DFT results

Formula & Space group & System & Theory & Remark & Result & experiment \\
\hline
Ba$_3$Al$_2$As$_4$ & Pnma & - & r2SCAN+rVV10 and r2SCAN & - & electron Frohlich coupling 1.58; electron polaron binding 33 meV; electron polaron mass 1.2 m_e; mean longitudinal polar phonon 21 meV & - \\
LaInPO & R-3m & - & r2SCAN meta-GGA & - & highest phonon frequency 521 cm-1; highest longitudinal phonon frequency at gamma 521 cm-1; mean phonon frequency 211 cm-1; Debye temperature of the mean phonon frequency 405 K; widest phonon gap 27 cm-1; zero point energy 39.3 meV/atom & - \\
ZnAl2Se4 & I-4 & - & r2SCAN meta-GGA & - & highest polar longitudinal frequency 399 cm-1 & - \\
Sn$_2$Se$_3$ & P-3m1 & - & PBEsol with spin–orbit coupling & - & superconducting temperature at other mu star (0.10) 3.7 K; superconducting temperature at other mu star (0.16) 1.9 K & - \\
CuPt-ordered In$_{0.5}$Ga$_{0.5}$P & R3m & - & r2SCAN meta-GGA & - & rms displacement along one axis (P, 0 K) 4.8 pm; rms displacement along one axis (P, 300 K) 8.8 pm; rms displacement along one axis (Ga, 0 K) 4.3 pm; rms displacement along one axis (Ga, 300 K) 9.2 pm; rms displacement along one axis (In, 0 K) 4.0 pm; rms displacement along one axis (In, 300 K) 9.6 pm & - \\
Bi$_4$MnS$_7$ & C2/m & - & r2SCAN meta-GGA & - & highest mode slope -1.1 cm-1/GPa; highest mode Gruneisen parameter -0.14; least Gruneisen parameter of modes from 50 cm-1 -0.85; bulk modulus 37 GPa & - \\
Bi$_2$MnSe$_4$ & C2/m & temp. 300 K & r2SCAN+rVV10 & - & cubic forces at classical thermal displacements percent of harmonic 21; four phonon percent of heat carrying phonons scattering 9; tunnelling percent of conductivity 20 & - \\
MnGaF$_5$·2H$_2$O & Imma & - & r2SCAN+U and HSE06 & - & static dielectric constant 6.3 & - \\
CsBa2SnS4Cl & I4/mcm & - & r2SCAN and r2SCAN+rVV10 & - & static dielectric constant 9.9 & - \\
Lu$_2$WO$_6$ & P2/c & - & r2SCAN meta-GGA & - & mean phonon frequency (Lu) 134 cm-1; mean phonon frequency (W) 203 cm-1; mean phonon frequency (O) 463 cm-1 & - \\
ordered ZnSe$_{0.5}$S$_{0.5}$ & P-4m2 & - & r2SCAN meta-GGA & - & Frohlich mass (hole) 0.64 m_e; Frohlich mass (electron) 0.16 m_e & - \\
Bi$_2$Si$_2$O$_7$ & C2/m & CB electrons & r2SCAN with spin–orbit coupling & - & Seebeck coefficient at 300 K (doping 1e+18 per cm³) -472 μV/K; Seebeck coefficient at 300 K (doping 1e+19 per cm³) -277 μV/K; Seebeck coefficient at 300 K (doping 1e+20 per cm³) -109 μV/K; Seebeck coefficient at 300 K (doping 1e+21 per cm³) -28 μV/K & - \\
CaMn$_2$SnO$_6$ & R3 & - & r2SCAN+U and HSE06 & - & highest polar longitudinal frequency 629 cm-1 & - \\
C15 TiCo2 & Fd-3m & at 600 K & r2SCAN meta-GGA & - & median free path (heat carriers) 5.5 nm; median speed (heat carriers) 2.4 km/s; median lifetime (heat carriers) 2.6 ps & - \\
SrCaMgSbP & Cmc2$_1$ & temp. 600 K & r2SCAN+rVV10 & - & lattice thermal conductivity (a) 2.2 W/(m K); lattice thermal conductivity (b) 1.2 W/(m K); lattice thermal conductivity (c) 1.3 W/(m K) & - \\
C$_6$H$_6$N$_4$O$_3$Pb & P-1 & CB electrons & r2SCAN with spin–orbit coupling & The electrons are so heavy that they may hop rather than move in bands, which the calculation assumes & Seebeck coefficient at 300 K (doping 1e+18 per cm³) -736 μV/K; Seebeck coefficient at 300 K (doping 1e+19 per cm³) -538 μV/K; Seebeck coefficient at 300 K (doping 1e+20 per cm³) -339 μV/K; Seebeck coefficient at 300 K (doping 1e+21 per cm³) -138 μV/K & - \\
CaB$_6$ & Pm-3m & hole transport & r2SCAN with spin–orbit coupling & The undoped crystal's own electrons and holes change the coefficient by 10 μV/K or more up to 10²⁰ per cm³ at 300 K, up to 10²⁰ at 600 K and up to 10²⁰ at 900 K, and the second set's often at heavier doping and lower temperature too. Those values hang on the overlap, and on giving electrons and holes the same relaxation time. r2SCAN can close a real gap. HSE06 gives these bands a gap of 0.37 eV & highest power factor over relaxation time (with a coefficient of at least 100 microvolt per K, 600 K) 34 ×10¹⁰ W/(m K² s); highest power factor over relaxation time (with a coefficient of at least 100 microvolt per K, 900 K) 64 ×10¹⁰ W/(m K² s) & - \\
Ag$_4$TiTe$_4$ & I-42m & - & r2SCAN+rVV10 and r2SCAN & - & mean longitudinal polar phonon 18 meV & - \\
NZP-type BaTi$_4$(PO$_4$)$_6$ & - & temp. 300 K & r2SCAN meta-GGA & - & cubic forces at classical thermal displacements percent of harmonic 12; four phonon percent of heat carrying phonons scattering 17; tunnelling percent of conductivity 34 & - \\
AgGaTe2 & R3m & at 300 K & r2SCAN+rVV10 & metallic, and in good metals electrons carry most of the heat; the lattice part leaves out scattering by electrons, so may be too high & lattice thermal conductivity 1.5 W/(m K); isotopically pure lattice thermal conductivity 1.5 W/(m K); lattice thermal conductivity in 100 nm grains 1.1 W/(m K); lattice thermal diffusivity 1.2 mm²/s; isochoric heat capacity 1.31 MJ/(m³ K); heat capacity weighted anharmonic linewidth percent of frequency 5.1 & AgGaTe2 (chalcopyrite, I-42d): thermal conductivity 1 W/(m K) (300 K) \\
YBS$_3$ & P2$_1$/c & CB electrons & HSE06 with spin–orbit coupling & - & Seebeck coefficient at 300 K (doping 1e+18 per cm³) -544 μV/K; Seebeck coefficient at 300 K (doping 1e+19 per cm³) -348 μV/K; Seebeck coefficient at 300 K (doping 1e+20 per cm³) -174 μV/K; Seebeck coefficient at 300 K (doping 1e+21 per cm³) -75 μV/K & - \\
CaTi2O4-type Fe$_3$O$_4$ & - & - & r2SCAN+U & - & rms displacement along one axis at 0 K (Fe) 0.042 Å; rms displacement along one axis at 0 K (O) 0.055 Å & - \\
κ-Al$_2$O$_3$ & - & temp. 300 K & r2SCAN meta-GGA & - & median free path (heat carriers) 34 nm; median speed (heat carriers) 5.1 km/s; median lifetime (heat carriers) 5.6 ps & - \\
NASICON-type TlTi$_2$(PO$_4$)$_3$ & - & temp. 300 K & r2SCAN meta-GGA & - & frequency below which heat is carried in 100 nm grains (50%) 161 cm-1; frequency below which heat is carried in 100 nm grains (90%) 387 cm-1 & - \\